Compound & Space group & Case & Method & Result \\
\hline
Fe$_3$In$_4$Mn & P4/mmm & - & SOGGA11 & volume 17.9 A^3/atom \\
La4Ge2SSe & Imma & Imma order with 46% unlike pairs & r2SCAN & energy per atom referenced to the P2/m atomic arrangement -0.048 meV per atom \\